DFT results

Within r2SCAN + one-dimensional multiphonon theory with HSE06 coupling, interstitial Ti in monoclinic HfO2 (space group P21/c) (total magnetic moment 0 μB for q = 0 and 1 μB for q = -1) (remark: the spin is unsure; a lower electronic state was found; such values missed their lab check badly, and real capture can be far faster) is found to have an electron trapping cross-section at room temperature, direct multiphonon mechanism, trap charge 0 before capture of 1.8e-16 cm².